Simulation summary

SiCl adsorbate on the Co/Si-terminated CoSi(100) facet
functional: optB88-vdW//rev-vdW-DF2
remark: the same calculation in rev-vdW-DF2 missed its lab check
formation energy relative to SiH₄(g), HCl(g) and H₂(g): -1.40 eV

beta-Si₃N₄, complex of a germanium dopant on a silicon site and a silicon monovacancy, charge -1, spin 1/2, about C1 symmetry, nucleus: Si with 4 N at 1.69 to 1.75 Å, 1.69 Å from the atom with the most spin
functional: DD-PBE0 on HSE06 geometries
remark: the isotropic part lacks core polarization
isotropic hyperfine constant a(²⁹Si): 27.3 MHz
²⁹Si anisotropic hyperfine parameter b (with A∥ = a + 2b): -1.59 MHz